{"compound": "gaseous SiCl2(py)", "system": "name: dichloro(pyridine)silicon", "method": "binary-encounter-Bethe (BEB) theory on Hartree-Fock orbitals with an ωB97M-V threshold", "remark": "not checked against measurements", "σ_ion (total, electron impact, 70 eV) [Å²]": 21.2, "σ_ion (total, electron impact, 100 eV) [Å²]": 20.4, "σ_ion (total, electron impact, 200 eV) [Å²]": 15.9, "σ_ion (total, electron impact, 500 eV) [Å²]": 9.20, "σ_ion (total, electron impact, 1000 eV) [Å²]": 5.55}
{"compound": "gaseous Sn(O)Me", "system": "name: methyloxotin", "method": "binary-encounter-Bethe (BEB) theory on Hartree-Fock orbitals with an ωB97M-V threshold", "remark": "not checked against measurements; its ionization threshold is unsure", "σ_ion (total, electron impact, 70 eV) [Å²]": 8.12, "σ_ion (total, electron impact, 100 eV) [Å²]": 7.79, "σ_ion (total, electron impact, 200 eV) [Å²]": 6.07, "σ_ion (total, electron impact, 500 eV) [Å²]": 3.52, "σ_ion (total, electron impact, 1000 eV) [Å²]": 2.12}
{"compound": "gaseous SnH2I", "system": "name: dihydridoiodotin", "method": "binary-encounter-Bethe (BEB) theory on Hartree-Fock orbitals with an ωB97M-V threshold", "remark": "not checked against measurements", "σ_ion (total, electron impact, 70 eV) [Å²]": 10.2, "σ_ion (total, electron impact, 100 eV) [Å²]": 9.18, "σ_ion (total, electron impact, 200 eV) [Å²]": 6.53, "σ_ion (total, electron impact, 500 eV) [Å²]": 3.53, "σ_ion (total, electron impact, 1000 eV) [Å²]": 2.06}
{"compound": "gaseous Zr(OMe)3(SMe)", "system": "name: (methanethiolato)trimethoxozirconium", "method": "binary-encounter-Bethe (BEB) theory on Hartree-Fock orbitals with an ωB97M-V threshold", "remark": "not checked against measurements; Hartree-Fock's electronic state may differ from DFT's", "σ_ion (total, electron impact, 70 eV) [Å²]": 23.1, "σ_ion (total, electron impact, 100 eV) [Å²]": 22.8, "σ_ion (total, electron impact, 200 eV) [Å²]": 18.4, "σ_ion (total, electron impact, 500 eV) [Å²]": 11.0, "σ_ion (total, electron impact, 1000 eV) [Å²]": 6.71}
{"compound": "gaseous InMe2(OCH2CF3)", "system": "name: dimethyl(2,2,2-trifluoroethoxo)indium", "method": "binary-encounter-Bethe (BEB) theory on Hartree-Fock orbitals with an ωB97M-V threshold", "remark": "not checked against measurements", "σ_ion (total, electron impact, 70 eV) [Å²]": 16.7, "σ_ion (total, electron impact, 100 eV) [Å²]": 17.2, "σ_ion (total, electron impact, 200 eV) [Å²]": 14.8, "σ_ion (total, electron impact, 500 eV) [Å²]": 9.35, "σ_ion (total, electron impact, 1000 eV) [Å²]": 5.86}
{"compound": "gaseous AlCl(OEt)", "system": "name: chloro(ethoxo)aluminium", "method": "binary-encounter-Bethe (BEB) theory on Hartree-Fock orbitals with an ωB97M-V threshold", "remark": "not checked against measurements", "σ_ion (total, electron impact, 70 eV) [Å²]": 12.6, "σ_ion (total, electron impact, 100 eV) [Å²]": 12.2, "σ_ion (total, electron impact, 200 eV) [Å²]": 9.61, "σ_ion (total, electron impact, 500 eV) [Å²]": 5.61, "σ_ion (total, electron impact, 1000 eV) [Å²]": 3.39}
{"compound": "gaseous NiF(acac)", "system": "name: (acetylacetonato)fluoronickel", "method": "binary-encounter-Bethe (BEB) theory on Hartree-Fock orbitals with an ωB97M-V threshold", "remark": "not checked against measurements; its ionization threshold is unsure; Hartree-Fock's electronic state may differ from DFT's", "σ_ion (total, electron impact, 70 eV) [Å²]": 15.4, "σ_ion (total, electron impact, 100 eV) [Å²]": 16.0, "σ_ion (total, electron impact, 200 eV) [Å²]": 14.0, "σ_ion (total, electron impact, 500 eV) [Å²]": 8.96, "σ_ion (total, electron impact, 1000 eV) [Å²]": 5.66}
{"compound": "gaseous GaCpCl2", "system": "name: dichloro(cyclopentadienyl)gallium", "method": "binary-encounter-Bethe (BEB) theory on Hartree-Fock orbitals with an ωB97M-V threshold", "remark": "not checked against measurements", "σ_ion (total, electron impact, 70 eV) [Å²]": 18.9, "σ_ion (total, electron impact, 100 eV) [Å²]": 18.4, "σ_ion (total, electron impact, 200 eV) [Å²]": 14.7, "σ_ion (total, electron impact, 500 eV) [Å²]": 8.74, "σ_ion (total, electron impact, 1000 eV) [Å²]": 5.37}